Se_W substitutional impurity in unsupported Janus monolayer WSSe with 2H structure | dielectric-dependent range-separated hybrid r2SCAN (remark: such values missed their lab check) | ε(0/+) − Ev 0.57 eV | Ec − ε(0/+) 2.20 eV | vacuum-referenced (+1/0) charge transition level -5.55 eV | ε(-/0) − Ev 1.72 eV | Ec − ε(-/0) 1.04 eV | vacuum-referenced (0/-1) charge transition level -4.39 eV
Hf0.5Zr0.5O2:La,Al (antipolar Pbca, La = 6.25% of cations, Al = 6.25% of cations, compensating V_O = 3.12% of O sites), fully relaxed Hf14Zr14La2Al2O62 supercell, one special quasi-random structure | HSE06 on r2SCAN+rVV10 geometries (remark: not checked against measurements; the polar phase is strongly distorted) | relative energy (polar Pca2_1 phase = 0) 2.8 meV per formula unit